DFT results

Crystal	Case	Method	Remark	Stable charge with the Fermi level at the VBM of amorphous Hf0.5Zr0.5O2 [e]	Stable charge with the Fermi level at the CBM of amorphous Hf0.5Zr0.5O2 [e]
interstitial-type H defect near the boundary of non-crystalline Hf0.5Zr0.5O2 on non-crystalline SiO2	0.1 Å into the amorphous Hf0.5Zr0.5O2 from interface 1, bonded to 1 O at charge +1, bonded to 1 Hf at charge -1	TASK	one site in one model; shallow levels aren't counted; includes a wider rearrangement of the stack; its depth differs with its charge	1	-1